DFT results

Q: What does r2SCAN+D3(BJ)-ATM give for a neutral S-site vacancy (v_S) (site 4 of 7) in W3VS7Te (P3m1, #156) (36 atoms per supercell)?
A: The density of states within about 0.4 eV of the Fermi level is 0.142 states/eV per atom, the spin polarisation near the Fermi level is -40.13 %, the net spin moment of the cell is 2.712 μB and the largest spin moment on one atom is 0.827 μB.

Q: What does r2SCAN+SOC give for a neutral Pt-on-Rh antisite defect (Pt_Rh) in RhPt (I41/amd, #141) (32 atoms per supercell)?
A: The density of states within about 0.4 eV of the Fermi level is 1.477 states/eV per atom.

Task: estimate the SCAN result for a neutral Pt vacancy (next to 8 Al, 5 Pt and 1 Ru) in RuRhPt2Al4 (P4mm) (32-atom cell).
Answer: density of states within about 0.4 eV of the Fermi level 0.286 states/eV per atom

Task: estimate the BEEF-vdW result for Ta16CaPd15 (I4mm).
Answer: density of states within about 0.4 eV of the Fermi level 0.762 states/eV per atom

Q: What does EV93 give for a neutral Ag-site vacancy (V_Ag) (next to 8 Ag, 3 Mg and 1 Y) in MgYAg6 (C2/m, #12) (32 atoms per supercell)?
A: The density of states within about 0.4 eV of the Fermi level is 0.411 states/eV per atom.

Task: estimate the hybrid DFT (HSE06) result for Pt replacing Sc (Pt_Sc) in rock-salt scandium monoselenide (1/16 substitution).
Answer: density of states within about 0.4 eV of the Fermi level 0.457 states/eV per atom

Q: What does DFT-PBEsol give for Ga substituting for Al in YZn2Al2 (I4/mmm) (1 in 10)?
A: The density of states within about 0.4 eV of the Fermi level is 0.274 states/eV per atom.

Task: estimate the hybrid DFT (HSE06) result for η2-AlCu.
Answer: density of states within about 0.4 eV of the Fermi level 0.170 states/eV per atom

Q: What does DFT (r2SCAN) give for Fe4B3 (C2/c, #15)?
A: The density of states within about 0.4 eV of the Fermi level is 0.474 states/eV per atom, the spin polarisation near the Fermi level is -27.86 % and the largest spin moment on one atom is 2.225 μB.

Q: What does DFT-PBEsol give for Zr replacing Mo (Zr_Mo) (site 1 of 2) in molybdenum mononitride (MoN) (P63/mmc, #194) (1/36 substitution)?
A: The density of states within about 0.4 eV of the Fermi level is 0.411 states/eV per atom.

Q: What does r2SCAN+SOC give for Pb replacing Sb (Pb_Sb) (site 1 of 2) in Sc8SnSb5 (I-4, #82) (1/10 substitution)?
A: The density of states within about 0.4 eV of the Fermi level is 0.902 states/eV per atom.

Task: estimate the HISS result for a neutral Si-site vacancy (V_Si) (9-fold site) in BaPd6Si4 (P-6m2, #187) (33 atoms per supercell).
Answer: density of states within about 0.4 eV of the Fermi level 0.283 states/eV per atom

Q: What does DFT-PBEsol give for Ag substituting for W (14-fold site) in W (Pm-3n) (12.5% Ag)?
A: The density of states within about 0.4 eV of the Fermi level is 0.692 states/eV per atom.

Task: estimate the DFT (r2SCAN) result for a neutral H interstitial in Nb3N2 (R-3c) (40-atom cell).
Answer: density of states within about 0.4 eV of the Fermi level 0.440 states/eV per atom

Q: What does rev-vdW-DF2 give for a neutral Ta-on-Pt antisite defect (Ta_Pt) in TaSn2Pt2Se10 (P-3m1, #164) (45 atoms per supercell)?
A: The density of states within about 0.4 eV of the Fermi level is 0.278 states/eV per atom.

Q: What does DFT (r2SCAN) give for Pt replacing Fe (Pt_Fe) in MnFeIrAl (R3m, #160) (1/8 substitution)?
A: The density of states within about 0.4 eV of the Fermi level is 0.621 states/eV per atom, the spin polarisation near the Fermi level is -16.03 %, the net spin moment of the cell is 11.59 μB and the largest spin moment on one atom is 3.573 μB.